When O₄Ti₃ (Pmmm) is calculated with r²SCAN+U, the formation energy from the elements is -2.92 eV/atom.

When B₃₀Ba₄Li₅ (P4/m) is calculated with GGA-PBEsol, the formation energy from the elements is -0.35 eV/atom.

When BiFeNi₂ (Pmna) is calculated with r²SCAN+rVV10, the formation energy from the elements is -0.05 eV/atom.

We ran r²SCAN on GePdSc₂ (P2₁/m) and found that its formation energy from the elements is -0.92 eV/atom.

When CNiV (P1̄) is calculated with r²SCAN, the formation energy from the elements is -0.33 eV/atom.

When InNb₃O₆ (P4/mmm) is calculated with r²SCAN, the formation energy from the elements is -2.30 eV/atom.

When C₃Ti₂W₂ (R3̄m) is calculated with r²SCAN, the formation energy from the elements is -0.62 eV/atom.

We ran r²SCAN on AgInS₄Zn₂ (I4̄2m) and found that its formation energy from the elements is -0.76 eV/atom.

We ran r²SCAN+rVV10 on Ge2Se5 (P21/c) and found that its formation energy from the elements is -0.22 eV/atom.

We ran r²SCAN on AgPt₃Ti₂ (Pbcm) and found that its formation energy from the elements is -0.80 eV/atom.

When Ba3MgTe4 (P63/mmc) is calculated with r²SCAN, the formation energy from the elements is -1.73 eV/atom.

When BBa₂CuO₅ (P2₁/m) is calculated with r²SCAN, the formation energy from the elements is -2.37 eV/atom.

We ran r²SCAN on InMo₂N₅Th (P3) and found that its formation energy from the elements is -0.74 eV/atom.

We ran r²SCAN+U on FeRuO4 (P2/c) and found that its formation energy from the elements is -1.40 eV/atom.

We ran r²SCAN+U on FOV (Pmn2₁) and found that its formation energy from the elements is -2.85 eV/atom.

When HfNiTe (P4/nmm) is calculated with r²SCAN+rVV10, the formation energy from the elements is -0.43 eV/atom.

When MoSi (P4/nmm) is calculated with r²SCAN, the formation energy from the elements is -0.37 eV/atom.

We ran r²SCAN on O₇SSrTa (P1̄) and found that its formation energy from the elements is -2.47 eV/atom.

We ran r²SCAN on CoSe₄Sr₂ (P2₁/c) and found that its formation energy from the elements is -1.44 eV/atom.

When CsSe₃V₃ (P2₁/m) is calculated with r²SCAN+D4, the formation energy from the elements is -1.03 eV/atom.

We ran r²SCAN on In₂Sn₅V₃ (C2/m) and found that its formation energy from the elements is -0.05 eV/atom.

We ran r²SCAN on AlAsGaP (R3m) and found that its formation energy from the elements is -0.57 eV/atom.

We ran r²SCAN on N₆NbSi₂Ta (C2/c) and found that its formation energy from the elements is -1.09 eV/atom.

When Ag₂S₃SnZn (Pm) is calculated with r²SCAN+rVV10, the formation energy from the elements is -0.46 eV/atom.